First-principles data

Q: What does r2SCAN on r2SCAN+rVV10 geometries give for an unsupported 6-cation-layer (010) slab cleaved from ferroelectric o-HfO2 (Pca21) (polar axis c, with 2 × (O added as a peroxide) on each face per 26 Å² cell) (remark: not checked against measurements; the bare film is only metastable)?
A: The surface peroxide formation energy E_f per extra O atom (bare slab reference, O2 reservoir, negative if favorable) is 0.132 eV.

Q: What does r2SCAN+rVV10 give for an unsupported 8-cation-layer (011) slab cleaved from ferroelectric o-Hf0.5Zr0.5O2 (Pca21) (polar axis c, Hf and Zr in alternate planes, 1×2 cell, with 3 × (F⁻ added on the positive face and O replaced by F on the negative face) per 75 Å² cell) (remark: not checked against measurements; includes the effect of the field from its faces' net charge; the bare film is only metastable; it may have no barrier to the lower form; only metastable)?
A: The formation energy per surface charge pair from the bare film and HF, with H2O as byproduct (negative values are favorable) is -3.457 eV.

Task: estimate the PBEsol on r2SCAN+rVV10 geometries result for a free-standing (001) film of 6 cation layers cut from tetragonal (P42/nmc) ZrO2 (indexed on a 3.6 × 3.6 × 5.2 Å cell, with 2 × (O replaced by 2 F) on each face per 26 Å² cell) (remark: not checked against measurements; the bare film is only metastable; it may have no barrier to the lower form; only metastable).
Answer: reaction energy ΔE_r of the pristine film with HF, releasing H2O, per O replaced by 2 F (negative if favourable) -1.736 eV